{"compound": "V2Mg2SrO8", "space_group": "R3m, #160", "method": "HSE", "cell volume per atom [A^3/atom]": 12}
{"compound": "MoCrCN", "space_group": "P-3m1, #164", "system": "(11-20) slab, thickness t = 6.9 Å", "method": "PET-OMat-S (machine-learned potential)", "γ_surf [J m⁻²]": 2.8}
{"compound": "Hf2Ti2SnS10", "space_group": "C2/m", "system": "sheet, 2 layers", "method": "r2SCAN+D3(BJ)", "calculated energy band gap [eV]": 0.9}
{"compound": "TaNbN2", "space_group": "P-62m", "method": "PET-OMat-S (machine-learned potential)", "remark": "without LO-TO splitting", "highest optical phonon frequency at Γ [1/cm]": 648}
{"compound": "BiLaO3", "space_group": "R-3, #148", "system": "(10-11) slab, thickness t = 10.2 Å", "method": "vdW-DF-cx", "valence band maximum below the vacuum level [eV]": 5.3}
{"compound": "discandium carbide", "space_group": "P-3m1, #164", "system": "(11-20) slab, thickness t = 8.2 Å", "method": "r²SCAN", "γ_surf [J m⁻²]": 1.7}
{"compound": "Ru2ScP2", "space_group": "I4/mmm, #139", "system": "(100) slab, thickness t = 7.9 Å", "method": "DFT-LDA", "calculated energy band gap [eV]": 0.0}
{"compound": "InAgBaP2", "space_group": "C2/m, #12", "system": "neutral vacant barium site (Vac_Ba), supercell of 30 atoms", "method": "HSE", "calculated widest band gap in the vicinity of the Fermi level [eV]": 0.548, "calculated HOMO-LUMO gap [eV]": 0.000}
{"compound": "AlTaTi6C4", "space_group": "P-6m2, #187", "method": "r²SCAN", "a-axis length [Å]": 3.045, "lattice constant c [Å]": 19.13}
{"compound": "Co12Hf2Si7", "space_group": "P-6, #174", "system": "neutral vacant cobalt site (Vac_Co) (9-fold site), supercell of 42 atoms", "method": "r²SCAN", "remark": "doubtful: the moment doesn't fit the electron count, so bands are partly filled on this k-mesh", "total magnetic moment per cell [μ_B]": 10.36, "maximum atom-resolved spin moment [μ_B]": 1.357}
{"compound": "Ba3Sr3Sn2O2", "space_group": "R-3m", "method": "AM05", "cell volume per atom [A^3/atom]": 29}
{"compound": "Ga2AgLa8", "space_group": "P-1, #2", "system": "neutral gallium self-interstitial (Ga_i), supercell of 33 atoms", "method": "r²SCAN", "remark": "doubtful: the average over energy may be far from the value at the Fermi level itself, and can even change the other way", "DOS within ~0.4 eV of E_F [states/eV per atom]": 1.017}
{"compound": "Ce2YCd9", "space_group": "Immm", "method": "r²SCAN", "DOS within ~0.4 eV of E_F [states/eV per atom]": 0.536, "spin polarization near the Fermi level [%]": 37.66, "maximum atom-resolved spin moment [μ_B]": 0.997}
{"compound": "Co4PtNi3", "space_group": "R3m", "system": "(11-20) surface, 6.3 Å film", "method": "r²SCAN", "γ_surf [J m⁻²]": 2.2}
{"compound": "Al6Co5Fe", "space_group": "Cmmm, #65", "system": "neutral aluminum antisite on the cobalt site (Al_Co) (site 3 of 3), supercell of 36 atoms", "method": "r2SCAN+rVV10", "DOS within ~0.4 eV of E_F [states/eV per atom]": 0.308}
{"compound": "HfGe2SiO8", "space_group": "C2/m, #12", "method": "HSE", "calculated widest band gap in the vicinity of the Fermi level [eV]": 4.405, "calculated HOMO-LUMO gap [eV]": 4.405}
{"compound": "Ti8C3N2", "space_group": "C2/m, #12", "system": "(110) slab, thickness t = 10.2 Å", "method": "GAM", "work function φ [eV]": 3.3}
{"compound": "La2Ir2Pt2P3", "space_group": "I-4m2", "system": "(100) surface, 8.2 Å film", "method": "HSE", "DOS within ~0.2 eV of E_F [states/eV per atom]": 0.361}
{"compound": "CaPd2Sb", "space_group": "Pnma", "method": "GGA-PBEsol", "DOS within ~0.4 eV of E_F [states/eV per atom]": 0.330, "modulus of rigidity (Hill average) [GPa]": 28.51, "E_Hill [GPa]": 77.40, "Poisson's ratio (Hill)": 0.357, "polycrystalline longitudinal sound velocity [km/s]": 4.115, "transverse acoustic velocity v_T in polycrystalline form [km/s]": 1.938}
{"compound": "Zr4NbN4", "space_group": "I4/m", "system": "(100) surface, 3.5 Å film", "method": "PET-MAD-S 1.6 (machine-learned potential)", "γ_surf [J m⁻²]": 2.3}
{"compound": "NiRu6Ta5", "space_group": "Immm, #71", "method": "r2SCAN+rVV10", "DOS within ~0.4 eV of E_F [states/eV per atom]": 0.616}
{"compound": "V4W3", "space_group": "I4/mmm", "system": "(101) surface, 9.1 Å film", "method": "v2-sregTM", "work function φ [eV]": 4.1}
{"compound": "ordered Hf0.5Ti0.25Zr0.25O2", "space_group": "I-4, #82", "method": "r2SCAN+D3(BJ)-ATM", "calculated widest band gap in the vicinity of the Fermi level [eV]": 3.894, "calculated HOMO-LUMO gap [eV]": 3.894}
{"compound": "Nb4C5", "space_group": "I4/m", "method": "LAK", "remark": "doubtful: it includes the strain energy of another functional's geometry", "E_form [eV per atom]": -0.1}